1. Ir₃CoNb₂ (space group C2/m, No. 12): HSE12s (remark: doubtful: the cell and its end members may not have kept one structure) mixing energy relative to NbCo₂ and NbIr₂ in the Fd3̄m structure -406.2 meV atom⁻¹
2. SnZnLi₂Se₂Te₂ (space group C2, No. 5): r²SCAN E_f -0.8 eV atom⁻¹
3. TaNbZn2 (space group P4/mmm): LDA N(E) within ~0.2 eV of E_F 0.444 states/eV per atom
4. ordered Ba₀.₂₅Sr₀.₇₅TiO₃ (space group P4/mmm, No. 123): r²SCAN cell length a 3.929 Å, c 15.72 Å, ρ 5.363 g/cm³, mean distance to the closest neighbouring atom 2.119 Å
5. VCsTe₃ (space group C222₁, No. 20): GGA-PBEsol E_f -0.6 eV atom⁻¹
6. In₃BP₄ (space group Pmm2, No. 25): r²SCAN minimum optical phonon frequency ω_min at the Γ point (imaginary modes negative) 60.27 cm⁻¹
7. AgF (space group I4/mmm): r²SCAN+rVV10 N(E) within ~0.2 eV of E_F 0.240 states/eV per atom, average electron speed at the Fermi level 2.063 10⁵ m/s
8. W3Al5 (space group Pmmm), on the lattice of Nb3Al5: GGA-PBEsol N(E) within ~0.2 eV of E_F 0.693 states/eV per atom
9. Cu4ZnSn (space group F-43m): r²SCAN E_f 0.0 eV atom⁻¹
10. TiFeO3 (space group Amm2): GGA-PBEsol E_f -2.2 eV atom⁻¹ [experimental value: TiFeO3 (ilmenite, R-3): formation enthalpy = -288.5 kcal/mol]
11. ordered Zn₀.₅Cd₀.₅Se₀.₂₅S₀.₇₅ (space group P1, No. 1): DD-r²SCANH calculated min. direct gap 2.578 eV
12. PtTi₃N (space group Pmmm, No. 47): MACE-MPA-0 (machine-learned potential) (remark: without LO-TO splitting) highest-frequency Γ mode without LO–TO splitting 520 cm⁻¹
13. Sc2CH2 (space group P-3m1), +0.5% biaxial strain in the (0001) plane: HSE mean atomic volume 11 Å³ per atom
14. ordered W₀.₅Mo₀.₅S₁.₇₅Se₀.₂₅ (space group P3m1, No. 156), (0001) plane strained biaxially by -0.75%: r²SCAN+D3(BJ) cell length a 3.159 Å, c 25.00 Å, ρ 6.630 g/cm³, mean distance to the closest neighbouring atom 2.408 Å, min. Mo–1NN distance 2.390 Å, distance from Mo to its farthest first-shell neighbor 2.505 Å
15. SnGa₂MgO₆ (space group P3̄m1, No. 164): r²SCAN+D3(BJ) E_f -2.1 eV atom⁻¹
16. ordered CdS₀.₅Te₀.₅ (space group P4̄m2, No. 115), under uniaxial strain of +3.6% in the [100] direction: B3LYP calculated min. direct gap 1.520 eV
17. ZnMg₅S₂Te₄ (space group P3m1, No. 156): AM05 calculated band-gap energy 1.7 eV
18. NbLuSe₄ (space group P2/c, No. 13): BEEF-vdW calculated band-gap energy 0.3 eV
19. Sn₂Mn (space group I4/mcm, No. 140): LDA E_f 0.1 eV atom⁻¹ [experimental value: formation enthalpy = -27.4 kJ/mol (tetragonal, 298 K)]
20. Al₃In₃P₅Sb (space group Cm, No. 8): PET-OMat-S (machine-learned potential) shear modulus (VRH average) 32.90 GPa, Young's modulus (Voigt–Reuss–Hill average) 84.03 GPa, ν_VRH 0.277, Vickers hardness (empirical model) 4.968 GPa, aggregate compressional wave velocity V_P 5.233 km/s, isotropic aggregate V_S 2.906 km/s
21. InMn (space group P6/mmm, No. 191): HSE (remark: without LO-TO splitting) highest-frequency Γ mode without LO–TO splitting 231 cm⁻¹
22. ordered Hg₀.₂Zn₀.₈Te (space group I4̄m2, No. 119), sheared by +1.2% between the [100] and [001] axes: r²SCAN elastic strain energy 0.396 meV atom⁻¹, shear stress τ 0.355 GPa
23. In₂Ir₃CoZr₂ (space group C222, No. 21), (010) plane strained biaxially by +1%: mBEEF N(E) within ~0.2 eV of E_F 0.303 states/eV per atom
24. PbZnO₃ (space group R32, No. 155): GGA-PBEsol (remark: without LO-TO splitting) highest-frequency Γ mode without LO–TO splitting 553 cm⁻¹